At the DSH level, Rb substituting for Ba in BaMgB2O5 in C2 (1 in 6) shows a calculated max. energy gap near EF of 6.267 eV, a calculated electronic gap between occupied and empty levels of 1.349 eV, a total magnetic moment per cell of 1 Bohr magnetons and a maximum local spin moment of 0.321 Bohr magnetons.

At the r2SCAN meta-GGA level, Cd substituting for In in InAsS4 in I-4 (1 in 5) (remark: doubtful: the moment doesn't fit the electron count, so bands are partly filled on this k-mesh) shows a total magnetic moment per cell of 0.702 Bohr magnetons and a maximum local spin moment of 0.062 Bohr magnetons.